Calculated properties

Crystal  System  Theory  Remark  Result
interstitial H in amorphous In-Si oxide (In:Si = 14:1)  18 sampled sites that can trap electrons, Fermi level at the conduction band minimum  HSE06  a learned potential made the glass; not checked against measurements  percentage of sites with q = +1 as the lowest-energy charge state 100 %
an O vacancy holding one H in amorphous In-Sc oxide (In:Sc = 5:1)  5 sampled sites that can trap electrons, Fermi level at the conduction band minimum  HSE06  a learned potential made the glass; not checked against measurements  percentage of sites with q = +1 as the lowest-energy charge state 100 %
an O vacancy holding one H in amorphous In-Ta oxide (In:Ta = 5:1)  6 sampled sites that can trap electrons, Fermi level at the conduction band minimum  HSE06 (relaxed in HSE06)  a learned potential made the glass; not checked against measurements; single trapped electrons weren't searched, and may be lower in hybrids  percentage of sites with q = +1 as the lowest-energy charge state 100 %
substitutional hydrogen on an oxygen site, H_O, in amorphous indium gallium magnesium oxide (In:Ga:Mg = 1:1:1)  sample size 12 (sites that can act as electron traps), Fermi level at EC  HSE06 (relaxed in HSE06)  a learned potential made the glass; not checked against measurements  percentage of sites with q = +1 as the lowest-energy charge state 83 %; percentage of sites with q = -1 as the lowest-energy charge state 17 %